Computed values

tetragonal Si2CGe in #115, under 7.5 GPa by MS-PBEl -> theoretical band gap 0.00 eV
cubic CdSc2O4 in #227 by DFT-PBEsol -> average high-frequency dielectric constant 4.630, polarization-averaged long-wavelength refractive index 2.152, optical birefringence (extraordinary minus ordinary) 0.000
trigonal ordered In0.5Ga0.5Sb0.75As0.25 in #156, -1.5% isotropic strain within the (0001) plane by DFT-HSE06 -> density of states within about 0.2 eV of the Fermi energy 0.034 states/eV per atom, strain energy per atom 4.725 meV atom⁻¹, average in-plane stress (tensile positive) -1.699 GPa
rhombohedral Tl3PS3 in #160 by DFT-HSE06 -> theoretical band gap 1.29 eV
tetragonal CaSiP2 in #122 by PET-OMat-S (machine-learned potential) -> cell volume per atom 21.8 A^3/atom
orthorhombic CaAg4P2 in #65, -1.6% isotropic strain within the (001) plane by DFT-HSE06 -> density of states within about 0.2 eV of the Fermi energy 0.180 states/eV per atom, strain energy per atom 4.426 meV atom⁻¹, average in-plane stress (tensile positive) -2.588 GPa
tetragonal Nb2IrCu in #123, with the lattice vectors of Nb2IrPd by DFT-PBEsol -> resistivity ρ at 300 K 26.9 μΩ-cm
monoclinic Ba2SrMg2Sb4 in #12 by r2SCAN+rVV10 -> E_form -1.07 eV per atom
trigonal KRhTe2 in #164 by MACE-MPA-0 (machine-learned potential) -> cell volume per atom 29.3 A^3/atom
Na3AuC4N4 in R3c by DFT-r2SCAN (remark: doubtful) -> harmonic average of the effective mass of holes over crystal directions 4.059 mₑ
brownmillerite Sr2In2O5 in #46, -1.2% isotropic strain within the (100) plane by DFT-r2SCAN (remark: without LO-TO splitting) -> highest-frequency Γ mode without LO–TO splitting 720 cm⁻¹
triclinic GePbSi3C4Sn in #1 by DFT-r2SCAN -> calculated density 6.056 g/cc, average distance from each atom to its closest neighbor 2.017 angstrom, unit-cell parameter a 4.926 angstrom, cell parameter along the b axis 5.911 angstrom, lattice parameter c 5.944 angstrom, Si–neighbour distance averaged over the 3 closest atoms 1.925 angstrom